Formula & Symmetry & Functional & Result \\
\hline
tetragonal Ca2Rh4ZnGe3 & P-4m2 & r2SCAN meta-GGA & interband ε2 at 0.5 eV 81; interband ε2 at 0.75 eV 50; interband ε2 at 1 eV 34; interband ε2 at 1.25 eV 30; interband ε2 at 1.5 eV 25; interband ε2 at 2 eV 17 \\
SrCaPd5As2 & P4/mmm & r2SCAN meta-GGA & interband ε2 at 3 eV 8.5; interband ε2 at 5 eV 4.6 \\
CaRhSn5 & P4/mmm & r2SCAN meta-GGA & interband ε2 at 3 eV 14; interband ε2 at 5 eV 5.3 \\
tetragonal Hf2MoSb & P4/mmm & r2SCAN meta-GGA & interband ε2 at 0.5 eV 23; interband ε2 at 0.75 eV 18; interband ε2 at 1 eV 23; interband ε2 at 1.25 eV 29; interband ε2 at 1.5 eV 22; interband ε2 at 2 eV 20 \\
tetragonal Ta4NiGa & I422 & r2SCAN meta-GGA & interband ε2 at 0.5 eV 76; interband ε2 at 0.75 eV 55; interband ε2 at 1 eV 43; interband ε2 at 1.25 eV 32; interband ε2 at 1.5 eV 25; interband ε2 at 2 eV 20 \\
cubic Zr3Al3C & Fd-3m & r2SCAN meta-GGA & interband ε2 at 3 eV 20; interband ε2 at 5 eV 11 \\
tetragonal Ba2FeO4 & I4/mmm & r²SCAN+U & interband ε2 at 3 eV 4.6; interband ε2 at 5 eV 1.1 \\
monoclinic PdPtTe4 & P2/m & r²SCAN+rVV10 & interband ε2 at 0.5 eV 85; interband ε2 at 0.75 eV 51; interband ε2 at 1 eV 43; interband ε2 at 1.25 eV 38; interband ε2 at 1.5 eV 36; interband ε2 at 2 eV 26 \\
tetragonal Mg5Au4In & P4/mmm & r2SCAN meta-GGA & interband ε2 at 3 eV 3.4; interband ε2 at 5 eV 2.6 \\
tetragonal LaPdAuAl2 & P4/nmm & r2SCAN meta-GGA & interband ε2 at 3 eV 6.5; interband ε2 at 5 eV 6.8 \\
hexagonal La2Ni2SbP & P-6m2 & r2SCAN meta-GGA & interband ε2 at 0.5 eV 19; interband ε2 at 0.75 eV 19; interband ε2 at 1 eV 23; interband ε2 at 1.25 eV 17; interband ε2 at 1.5 eV 14; interband ε2 at 2 eV 17 \\
tetragonal TaAl14 & P42/mnm & r2SCAN meta-GGA & interband ε2 at 0.5 eV 214; interband ε2 at 0.75 eV 128; interband ε2 at 1 eV 103; interband ε2 at 1.25 eV 78; interband ε2 at 1.5 eV 58; interband ε2 at 2 eV 41 \\
orthorhombic Y6In5Al & Cmmm & r2SCAN meta-GGA & interband ε2 at 0.5 eV 9.8; interband ε2 at 0.75 eV 14; interband ε2 at 1 eV 33; interband ε2 at 1.25 eV 44; interband ε2 at 1.5 eV 35; interband ε2 at 2 eV 25 \\
orthorhombic Hf2Sn & Pnma & r2SCAN meta-GGA & interband ε2 at 0.5 eV 45; interband ε2 at 0.75 eV 41; interband ε2 at 1 eV 38; interband ε2 at 1.25 eV 29; interband ε2 at 1.5 eV 24; interband ε2 at 2 eV 22 \\
orthorhombic Sc3Co & Immm & r2SCAN meta-GGA & interband ε2 at 3 eV 13; interband ε2 at 5 eV 5.9 \\
cubic Ta8CN7 & Fm-3m & r2SCAN meta-GGA & interband ε2 at 3 eV 3.7; interband ε2 at 5 eV 3.9 \\